zinc-blende AlAs [F-43m], interstitial Cu, charge +1, no free-carrier scattering, 1e20 defects/cm³, 300 K, relaxation-time approximation / PBEsol (partly with r²SCAN force constants) + T-matrix and Boltzmann transport (remark: the same calculation in r2SCAN missed its lab check on dopants that give free carriers; the defect's scattering is probably a little low) / frequency below which phonons carry 50% of the heat: 1.4 THz / phonon MFP Λ at κ_cum/κ_L = 50%: 200 nm